DFT results

[r2SCAN] URuSb₂ (P4/nmm): ruthenium electric field gradient (Vzz) = -3.43 ×10²¹ V/m², EFG asymmetry parameter η at the Ru site = 0.00, modulus of the ruthenium nuclear quadrupole coupling e²Qq/h = 38.2 MHz, frequency of the uppermost Ru NQR line = 11.5 MHz